DFT results

Task: estimate the DD-r2SCANH with spin-orbit coupling result for Ba2Ca3Si2N6 in No. 12.
Answer: calculated band gap 3.22 eV

Q: What does r²SCAN give for OsC3O3Cl2 in No. 144?
A: The volume is 23.7 Å³ per atom.

Task: estimate the HSE06 result for LaV15F48 in No. 148.
Answer: calculated band gap 2.95 eV

Q: What does r²SCAN give for a (001)-oriented surface of W2GeSi3 in No. 129?
A: The surface energy is 1.50 J/m².

Task: estimate the r²SCAN result for Mn16CoNi3Bi8 in No. 89.
Answer: formation energy -0.08 eV per atom

Task: estimate the r²SCAN result for the (010) surface of ZnBeAlPN4 in P21/c.
Answer: ionization energy 5.50 eV

Q: What does r²SCAN give for Pt8Al in No. 139?
A: The formation energy is -0.34 eV per atom.

Q: What does r²SCAN give for Cu5TeS3 in No. 160?
A: The formation energy is -0.22 eV per atom.

Task: estimate the HSE06 result for Pd2Sc23Ga7O48 in No. 1.
Answer: calculated band gap with spin-orbit coupling 3.00 eV and energy above competing phases 29 meV/atom

Task: estimate the r2SCAN+rVV10 result for a (100)-oriented surface of CoIn3 in No. 136 (NM calculation).
Answer: surface energy 1.16 J/m²

Q: What does r²SCAN give for CaAg5Al7 in No. 44?
A: The mean energy of a set of vacancies is 0.64 eV.

Task: estimate the r²SCAN result for AgCu3Mo2Te8 in No. 5.
Answer: calculated band gap 0.50 eV

Task: estimate the r²SCAN result for Z phase (CrTaN).
Answer: formation energy -0.82 eV per atom

Q: What does r2SCAN+rVV10 give for Ba2AlSbTe2 in No. 62?
A: The bulk modulus is 33 GPa.

Task: estimate the r²SCAN result for In2Ti10N9 in No. 166.
Answer: density 5.99 g/cm³, energy above competing phases 18 meV/atom, cohesive energy 6.21 eV/atom and states at Fermi level 0.38 per eV per atom

Task: estimate the r²SCAN result for a (112)-oriented surface of Ti2RuAu2 in No. 139.
Answer: work function 4.14 eV

Q: What does r2SCAN+rVV10 give for Hg3CdTe4 in No. 215?
A: The density is 7.32 g/cm³, the energy above competing phases is 4 meV/atom and the cohesive energy is 1.94 eV/atom.

Task: estimate the r²SCAN result for Na8Au2Te5Cl30 in No. 2.
Answer: bulk modulus 8 GPa

Q: What does r²SCAN give for BaRh6SiAs3 in No. 187?
A: The bulk modulus is 178 GPa.

Q: What does r²SCAN give for Cu2WO4 in No. 60?
A: The bulk modulus is 70 GPa.

Q: What does r²SCAN give for Ca3SnTe5 in No. 119?
A: The formation energy is -1.25 eV per atom.

Task: estimate the r²SCAN result for Cd2TeSe in R3m.
Answer: calculated least direct gap 0.65 eV

Task: estimate the GW (G0W0 from r2SCAN) result for Lu2O2(CN2) in No. 164.
Answer: calculated band gap 5.91 eV

Q: What does r2SCAN+rVV10 give for Tl3SrHgTa3O14 in R-3m?
A: The density is 9.48 g/cm³ and the cohesive energy is 5.58 eV/atom.

Q: What does r²SCAN give for half-Heusler LiBeN?
A: The formation energy is -0.83 eV per atom.

Task: estimate the r²SCAN result for CaOs2Ge2 in No. 139.
Answer: density 10.40 g/cm³, cohesive energy 5.50 eV/atom and states at Fermi level 0.51 per eV per atom

Task: estimate the r²SCAN result for MgFe2Ir4Al in P4/mmm.
Answer: largest atomic moment 3.49 μB, magnetisation 0.96 T, size of the spin polarisation at Fermi level 80 % and lead of parallel spins over the best other order 164 meV per magnetic atom

Q: What does r²SCAN give for a (20-21)-oriented surface of HfGa2Al in No. 164?
A: The work function is 4.35 eV.

Q: What does r²SCAN give for Na2Al2Te3S in No. 63?
A: The volume is 27.4 Å³ per atom.

Q: What does r²SCAN give for Mg4InGa7Te16 in No. 81?
A: The magnetic moment is 0.00 μB per atom.

Q: What does HSE06+D3 give for InAl2As3 in Cc?
A: The magnetic moment is 0.00 μB per atom.

Task: estimate the r²SCAN result for Sr3SbBr3 in No. 214.
Answer: density 3.84 g/cm³, energy above competing phases 12 meV/atom and cohesive energy 3.73 eV/atom